Simulation summary

With r2SCAN meta-GGA, we obtain for Al2CoSn in #194 an electronic density of states near the Fermi level (within about 0.2 eV) of 0.509 states/eV per atom. With DFT (PBEsol), we obtain for Mo2Ir3Ni3 in #187 a V/N of 13.1 Å3/atom. Calculations on La2Ni4Sb2CN in C2/m (-1.5% uniaxial strain along [010]) with DFT (PBEsol) yield a V/N of 16.1 Å3/atom. Calculations on Mg2La3Sn in #65 with HSE06 hybrid DFT yield an electronic density of states near the Fermi level (within about 0.2 eV) of 0.718 states/eV per atom. With PET-OMAD-S (machine-learned potential), we obtain for Ga3AlPSb3 in #160 (remark: without LO-TO splitting) an ω_max(Γ) of 409 1/cm. Calculations on ZrSn2S4Se2 in #12 with r2SCAN+D3(BJ) yield a calculated E_g (direct) of 0.922 eV. Calculations on BeZnSeTe in #25 (under biaxial strain of -3% in the (010) plane, other dimensions fixed) with r2SCAN+D3(BJ) yield a strain energy E_s of 22.37 meV atom⁻¹ and a direction-averaged in-plane stress σ_ip (positive for tension) of -5.396 GPa. With AM05, we obtain for Rh4InAl3 in P4/mmm (remark: doubtful: it includes the strain energy of another functional's geometry) a formation enthalpy of -0.86 eV per atom. Calculations on Mg3Zn3S4Se2 in #156 (uniaxially strained by +2% along [1-100]) with r2SCAN meta-GGA yield an electron band mass of 0.21 m_0. With r2SCAN+D3(BJ), we obtain for SbB2NAs2 in #44 (pressurized to 3 GPa) an a-axis lattice constant of 2.813 Å, a lattice parameter b of 3.285 Å, a lattice parameter c of 18.92 Å, a density ρ of 5.835 g/cm^3, a mean NN distance of 1.937 Å and a shortest B–neighbor distance in the first coordination shell of 1.604 Å. With PET-OMat-S (machine-learned potential), we obtain for Sc4FePd2Zn in #166 a formation enthalpy of -0.55 eV per atom. Calculations on KCd2Mg2As3 in R-3m with MACE-MPA-0 (machine-learned potential) yield a single-crystal elastic constant C44 of 15.19 GPa, a ν_VRH of 0.300, a longitudinal wave speed c_L in a polycrystal of 3.552 km/s, a transverse acoustic velocity v_T in polycrystalline form of 1.899 km/s and an elastic-constant Debye temperature T_D of 211.4 K.